We ran r2SCAN+rVV10 on rhombohedral I6 Li1 Na2 Pu1 (R3) and found that its nearest neighbours (Li–I) is 2.96 Å, its nearest neighbours (Pu–I) is 3.09 Å and its nearest neighbours (Na–I) is 3.10 Å. When rhombohedral Cl8 In3 K3 Mg1 (R-3m) is calculated with r2SCAN+rVV10, the nearest neighbours (Mg–Cl) is 2.55 Å, the nearest neighbours (K–Cl) is 3.05 Å and the nearest neighbours (In–Cl) is 3.15 Å. When monoclinic Ca1 Cl5 Li1 Mn1 (C2/c) is calculated with r2SCAN+U+rVV10, the nearest neighbours (Li–Cl) is 2.29 Å, the nearest neighbours (Mn–Cl) is 2.35 Å and the nearest neighbours (Ca–Cl) is 2.66 Å. When Rb3SmDy2S6 (C2/m) is calculated with r2SCAN+rVV10, the nearest neighbours (Dy–S) is 2.76 Å, the nearest neighbours (Sm–S) is 2.81 Å and the nearest neighbours (Rb–S) is 3.28 Å. When monoclinic As6 Sr3 Th2 Zr1 (C2/m) is calculated with r2SCAN+rVV10, the nearest neighbours (Zr–As) is 2.83 Å, the nearest neighbours (Th–As) is 2.97 Å and the nearest neighbours (Sr–As) is 3.11 Å. We ran r2SCAN meta-GGA on cubic In1 Sn4 Sr1 (F-43m) and found that its nearest neighbours (Sn–Sn) is 3.13 Å, its nearest neighbours (Sr–Sn) is 3.69 Å and its nearest neighbours (In–Sn) is 3.70 Å. We ran r2SCAN meta-GGA on Pd3HgH (Pm-3m) and found that its nearest neighbours (Pd–H) is 2.03 Å and its nearest neighbours (Pd–Hg) is 2.87 Å. We ran r2SCAN meta-GGA on KBa3TaO6 (R-3c) and found that its nearest neighbours (Ta–O) is 2.02 Å, its nearest neighbours (K–O) is 2.63 Å and its nearest neighbours (Ba–O) is 2.76 Å. When monoclinic C10H18CdO9 (C2/c) is calculated with r2SCAN+rVV10, the nearest neighbours (H–O) is 0.97 Å, the nearest neighbours (H–C) is 1.08 Å, the nearest neighbours (C–O) is 1.26 Å, the nearest neighbours (C–C) is 1.39 Å and the nearest neighbours (Cd–O) is 2.28 Å. When tetragonal As1 Ir2 La1 Sn1 (P4/nmm) is calculated with r2SCAN meta-GGA, the nearest neighbours (Ir–As) is 2.47 Å, the nearest neighbours (Ir–Sn) is 2.65 Å and the nearest neighbours (La–As) is 3.25 Å. When MgRh4Ir (C2/m) is calculated with r2SCAN meta-GGA, the nearest neighbours (Rh–Ir) is 2.68 Å and the nearest neighbours (Mg–Rh) is 2.69 Å. We ran r2SCAN meta-GGA on orthorhombic La1 Zn1 (Pmma) and found that its nearest neighbours (La–Zn) is 3.18 Å. When Ag2VF7 (C2/c) is calculated with r2SCAN meta-GGA, the nearest neighbours (V–F) is 1.78 Å and the nearest neighbours (Ag–F) is 2.17 Å. When Li2PaTi2S6 (C2/m) is calculated with r2SCAN meta-GGA, the nearest neighbours (Ti–S) is 2.52 Å, the nearest neighbours (Li–S) is 2.56 Å and the nearest neighbours (Pa–S) is 2.65 Å. We ran r2SCAN meta-GGA on monoclinic Cu2 Hf2 Ni5 (C2/m) and found that its nearest neighbours (Cu–Cu) is 2.30 Å, its nearest neighbours (Ni–Cu) is 2.36 Å, its nearest neighbours (Ni–Ni) is 2.38 Å and its nearest neighbours (Hf–Ni) is 2.64 Å. When orthorhombic Ca2 O5 Rh1 Sr1 (Immm) is calculated with r2SCAN meta-GGA, the nearest neighbours (Rh–O) is 1.86 Å, the nearest neighbours (Ca–O) is 2.28 Å and the nearest neighbours (Sr–O) is 2.80 Å. We ran r2SCAN meta-GGA on C15 CaNi2 (Fd-3m) and found that its nearest neighbours (Ni–Ni) is 2.52 Å and its nearest neighbours (Ca–Ni) is 2.95 Å. When hexagonal Au1 Ba3 Ge2 In3 (P-62m) is calculated with r2SCAN meta-GGA, the nearest neighbours (In–Ge) is 3.07 Å, the nearest neighbours (Au–In) is 3.09 Å and the nearest neighbours (Ba–Au) is 3.30 Å. We ran r2SCAN meta-GGA on cubic Cd1 Cu2 Zr1 (Fm-3m) and found that its nearest neighbours (Cu–Cd) is 2.75 Å and its nearest neighbours (Zr–Cu) is 2.75 Å. When monoclinic K3 Na1 O6 Pu2 (C2/m) is calculated with r2SCAN meta-GGA, the nearest neighbours (Pu–O) is 2.25 Å, the nearest neighbours (Na–O) is 2.49 Å and the nearest neighbours (K–O) is 2.64 Å. When monoclinic Cl8 Fe2 Li3 (C2/m) is calculated with r2SCAN+U, the nearest neighbours (Fe–Cl) is 2.26 Å and the nearest neighbours (Li–Cl) is 2.53 Å. We ran r2SCAN meta-GGA on tetragonal Ba1 Pt1 Sn3 (I4mm) and found that its nearest neighbours (Pt–Sn) is 2.65 Å and its nearest neighbours (Ba–Sn) is 3.61 Å. When triclinic C20H26O16Zn2 (P-1) is calculated with r2SCAN+rVV10, the nearest neighbours (H–O) is 0.97 Å, the nearest neighbours (H–C) is 1.08 Å, the nearest neighbours (C–O) is 1.25 Å, the nearest neighbours (C–C) is 1.39 Å and the nearest neighbours (Zn–O) is 1.95 Å. We ran r2SCAN+rVV10 on orthorhombic Br2 I1 O1 Rb5 (Immm) and found that its nearest neighbours (Rb–O) is 2.68 Å, its nearest neighbours (Rb–Br) is 3.38 Å and its nearest neighbours (Rb–I) is 3.92 Å.